DFT results

[r2SCAN+rVV10] GaN(10-10), with one NH2 on each top Ga and one H on each top N, after adsorbing 2.0 HCl per nm², 0.99 nm² cell (remark: from a provisional projection): mean ICOHP per H–N bond, added H with 1 N neighbours = -8.43 eV, mean ICOBI per H–N bond, added H with 1 N neighbours = 0.75
[r2SCAN+rVV10] rearranged bare β-Si3N4(0001) after hydrogen adsorption to a coverage of 9.3 nm⁻², 1.50 nm² cell (remark: a rebuilt layer, which a real surface needn't reach; from a provisional projection): mean ICOHP per H–N bond, added H with 1 N neighbours = -8.71 eV, mean ICOBI per H–N bond, added H with 1 N neighbours = 0.86